Formula	Symmetry	Case	Theory	Typical Mo–Mo nearest-neighbor distance [Å]	Typical interatomic distance from molybdenum to the closest scandium atom [Å]	Typical interatomic distance from molybdenum to the closest aluminum atom [Å]	Typical Sc–Sc nearest-neighbor distance [Å]	Typical interatomic distance from scandium to the closest aluminum atom [Å]	Typical Al–Al nearest-neighbor distance [Å]
Al3Sc	Pm-3m	randomly placed Mo atoms on Sc sites, 5.8 per 100 lattice sites, or 23% of the Sc sites	PBEsol	4.37	3.86	2.68	4.00	2.84	2.81